vdW-DF-C09 run on (110)-oriented SrCaSi surface (F-43m), 12.9 Å film finished: theoretical direct gap Eg,dir = 0.420 eV
MACE-MPA-0 (machine-learned potential) run on In5Ga2P3As4 (Cm), neutral missing In atom (V_In) (site 2 of 5), 42-atom cell, from the pure elements finished: formation energy E_f = 2.3 eV
rev-vdW-DF2 run on Hf2Ti2GeSi7 (C2), Zn on the Ge site (Zn_Ge), 1 in 4 (remark: doubtful: it includes the strain energy of another functional's geometry) finished: energy of substitution = 0.7 eV
r²SCAN run on Sr2RhCoSi2 (P-4m2), Pb on the Si site (Pb_Si), 25% Pb finished: density of electronic states g(E) within roughly 0.4 eV on either side of the Fermi level = 0.555 states/eV per atom
HSE run on orthorhombic MnNiGe, neutral Ge on the Mn site (Ge_Mn), 24-atom cell finished: density of electronic states g(E) within roughly 0.4 eV on either side of the Fermi level = 0.315 states/eV per atom, DOS spin polarization near EF = -5.06 %, net spin magnetisation per cell = 25.43 Bohr magnetons, largest atomic spin magnetic moment = 4.021 Bohr magnetons
r²SCAN+D3(BJ) run on TaWSSe3 (P3m1), Bi on the W site (Bi_W) (next to 6 Se), 1 in 6 finished: density of electronic states g(E) within roughly 0.4 eV on either side of the Fermi level = 0.420 states/eV per atom
r²SCAN run on Sc6Ir5Pt (Cmmm), neutral Ir vacancy (site 2 of 3), 36-atom cell, from the pure elements finished: formation energy E_f = 2.0 eV
HSE06+D3(BJ) run on KOsOBr4 (C2/m), isolated sheet, 1 layer (remark: doubtful) finished: density of electronic states g(E) within roughly 0.2 eV on either side of the Fermi level = 0.244 states/eV per atom, largest atomic spin magnetic moment = 0.164 Bohr magnetons
GGA-PBEsol run on RbKSr2I6 (R3), neutral Ar interstitial defect (Ar_i), 30-atom cell finished: largest displacement of a host atom = 0.327 angstrom
r²SCAN run on BaSrIn (F-43m) finished: formation energy per atom = -0.3 eV per atom
HSE run on PdCuSn2 (P-3m1), (11-20) surface, 6.1 Å film (remark: doubtful: it includes the strain energy of another functional's geometry) finished: surface formation energy = 0.9 J m⁻²
PBEsol+D3(BJ) run on CuAgTlAlS4 (I-4) (remark: doubtful: it includes the strain energy of another functional's geometry) finished: formation energy per atom = -0.5 eV per atom
GGA-PBEsol run on PbTe2 (Pnnm) finished: mean atomic volume = 38 Å3/atom
HSE run on CoO8Cl2 (R-3) finished: magnetic moment = 0.3 μB/atom
HSEsol run on (0001)-oriented Pd surface (R-3m), 4.5 Å film finished: work function Φ = 5.3 eV [experiment: Pd (fcc, Fm-3m): work function 5.12 eV]
HISS run on (110)-oriented hollandite-type MnO2 surface, 20.6 Å film (remark: not the ground state) finished: ionization potential (IP) = 9.3 eV